First-principles data

## GaInAs2, In primary knock-on atom (PKA), CuAu-ordered zinc-blende lattice, recoiling atom coordinated by 4 As, 144-atom supercell at 0 K, launched along [0.59 -0.24 1] (47° from the nearest bonded neighbour), 1.1 Å impact parameter on the As atom 4.7 Å ahead, one trajectory, recoil energy 13.1 eV
RPBE on r²SCAN geometries results
remark: not checked against measurements
potential energy over the perfect crystal's (at the trajectory's highest frame): 9.42 eV